Simulation summary

When ZnMnGe2O6 (C2/c) (element: O, face: (1 1 0)) is calculated with r2SCAN+U, the O vacancy formation energy E_vac at the surface is 3.24 eV.

When perovskite-type VCdO3 is calculated with r2SCAN+U, the O vacancy formation energy E_vac at the surface is 3.21 eV.

When kagome-staircase manganese orthovanadate is calculated with r2SCAN+U, the O vacancy formation energy E_vac at the surface is 3.56 eV.

We ran DFT-r2SCAN on YInO3 (P63cm) and found that its O vacancy formation energy E_vac at the surface is 3.04 eV.

When Sc2In4O9 (P-3c1) is calculated with DFT-r2SCAN, the O vacancy formation energy E_vac at the surface is 3.39 eV.

We ran DFT-r2SCAN on KUO3 (Pm-3m) and found that its O vacancy formation energy E_vac at the surface is 4.68 eV.

When NaGdTiO4 (Pbcm) is calculated with r2SCAN+U, the O vacancy formation energy E_vac at the surface is 6.04 eV.

When Ba3Hf2O7 (I4/mmm) is calculated with DFT-r2SCAN, the O vacancy formation energy E_vac at the surface is 6.07 eV.

We ran r2SCAN+U with 0 eV on Ni and 0 eV on Mo on double perovskite Ba2NiMoO6 (Fm-3m) (element: O, face: (1 1 1), u: Ni 0 Mo 0) and found that its O vacancy formation energy E_vac at the surface is 2.73 eV.

We ran r2SCAN+U with 0 eV on Mo on Mo2MgO4 (Fd-3m, No. 227) (element: O, face: (1 1 1), u: Mo 0) and found that its O vacancy formation energy E_vac at the surface is 4.86 eV.

When molybdenum trioxide (P-62m, No. 189) (element: O, face: (0 0 1)) is calculated with r2SCAN+U, the O vacancy formation energy E_vac at the surface is 3.24 eV.

We ran r2SCAN+U on MoSc2O6 (P42/mnm, No. 136) and found that its O vacancy formation energy E_vac at the surface is 1.04 eV.

We ran r2SCAN+U on V4BaO9 (P2/c, No. 13) and found that its O vacancy formation energy E_vac at the surface is 3.70 eV.

When Cr2MnLi3O6 (P-1, No. 2) (element: O, face: (0 0 1)) is calculated with DFT-r2SCAN, the O vacancy formation energy E_vac at the surface is 4.99 eV.

We ran DFT-r2SCAN on tetragonal perovskite sodium tantalate and found that its O vacancy formation energy E_vac at the surface is 5.66 eV.

When MgCaGeO4 olivine is calculated with r2SCAN+U, the O vacancy formation energy E_vac at the surface is 3.91 eV.

When U3LiO8 (Amm2, No. 38) is calculated with DFT-r2SCAN, the O vacancy formation energy E_vac at the surface is 3.98 eV.

When MoYO3 (Pnma, No. 62) is calculated with r2SCAN+U, the O vacancy formation energy E_vac at the surface is 4.99 eV.

When VTiO4 (C2221, No. 20) is calculated with r2SCAN+U, the O vacancy formation energy E_vac at the surface is 3.89 eV.

When MnZnSi2O6 (C2/c, No. 15) (element: O, face: (1 1 0)) is calculated with r2SCAN+U, the O vacancy formation energy E_vac at the surface is 5.20 eV.

When trirutile magnesium antimonate is calculated with DFT-r2SCAN, the O vacancy formation energy E_vac at the surface is 1.26 eV.

When MoGdSr2O6 (P21/c, No. 14) is calculated with r2SCAN+U, the O vacancy formation energy E_vac at the surface is 3.72 eV.

We ran DFT-r2SCAN on Pa3LiO8 (Pm-3m, No. 221) and found that its O vacancy formation energy E_vac at the surface is 5.43 eV.

We ran DFT-r2SCAN on SnCd6O8 (Fm-3m, No. 225) and found that its O vacancy formation energy E_vac at the surface is 1.73 eV.